{"compound": "ordered Ta0.5Nb0.5BiP", "space_group": "Pm", "method": "SevenNet-l3i5 (machine-learned potential)", "remark": "doubtful: it relaxed to a cell whose proportions differ from the given one's by over 8%", "V/N [Å3/atom]": 21.1}
{"compound": "V-Nb-Ir compound V2NbIr3", "space_group": "P4/mmm", "method": "SevenNet-0 (machine-learned potential)", "V/N [Å3/atom]": 14.8}
{"compound": "AlSb2Se", "space_group": "P-1", "method": "PBEsol", "V/N [Å3/atom]": 26.6}
{"compound": "K2GeI6", "space_group": "I4/m", "method": "MS-B86bl", "V/N [Å3/atom]": 45.3}